First-principles data

PET-OMat-S (machine-learned potential) gives intermetallic MgAu2Ga (10-10) (space group P6_3/mmc) (3.8 Å film) an E_surf of 1.04 J/m2. DFT-HSE06 gives a Zn dopant on an In site (Zn_In) in intermetallic Rh3In (space group I4/mmm) (1 in 8) a D(E) averaged from about 0.4 eV below to about 0.4 eV above EF of 0.533 states/eV per atom. r²SCAN+rVV10 gives Cu substituting for Pt (next to 4 Mn and 8 Pt) in YMnPt6 (space group P4/mmm) (1 in 24) (remark: doubtful: it includes the strain energy of another functional's geometry) a substitutional energy of 0.23 eV. DFT-HSE06 gives a (001) thin film of zirconium germanide ZrGe3 (about 10 Å thick, with Hf for the outermost Zr) (remark: doubtful: this k-mesh is coarse for a metal) a workfunction of 4.32 eV.